{"formula": "Ca8Cd3Ag", "sg": "P422", "xc": "r²SCAN", "electronic DOS in a window of about ±0.4 eV centered on the Fermi energy [states/eV per atom]": 0.781}
{"formula": "CuGaSTe", "sg": "#164", "xc": "vdW-DF3-opt2", "atomic volume [Å³/atom]": 22.7}